1. Sn3Si (P-4m2), (111) surface: r2SCAN+rVV10 surface energy 0.87 J/m2
2. WMo2NiB3 (Cmcm), (130) surface, no spin: r2SCAN surface energy 3.08 J/m2
3. orthorhombic Sc3IrO (Cmcm), (010) slab: r2SCAN+rVV10 surface energy 1.51 J/m2
4. orthorhombic SmNbN2 (Pnma), (101) slab: r2SCAN surface energy 1.89 J/m2
5. trigonal Li5MgPb3 (P3m1), (01-12) slab: r2SCAN surface energy 0.49 J/m2
6. triclinic AuGe15Te8Se8 (P1), (103) slab: r2SCAN surface energy 0.19 J/m2
7. tetragonal Mg2AgIn (P4/mmm), (103) slab: r2SCAN (remark: perhaps lowered by a distortion) surface energy 0.67 J/m2
8. D019 WIr3 (P63/mmc), (10-10) surface: r2SCAN surface energy 3.07 J/m2
9. tetragonal Ti2Si (I4/mcm), (110) slab: r2SCAN surface energy 2.67 J/m2
10. stannite Ag2ZnSnS4, (001) slab: r2SCAN (remark: may be polar) surface energy 1.14 J/m2
11. melilite-type Y2Be2GeO7, (201) slab: r2SCAN surface energy 1.33 J/m2
12. orthorhombic AlSiCN (Pmc21), (010) slab: r2SCAN+rVV10 surface energy 2.20 J/m2
13. tetragonal Ga2TeSe4 (I4/m), (100) slab: r2SCAN surface energy 0.22 J/m2
14. scheelite SrWO4, (114) slab: r2SCAN+rVV10 surface energy 0.82 J/m2
15. rhombohedral ZnSn(BO3)2 (R-3), (01-12) slab: r2SCAN surface energy 1.01 J/m2
16. monoclinic Ba2BiGa11O20 (Cm), (10-1) slab: r2SCAN surface energy 1.30 J/m2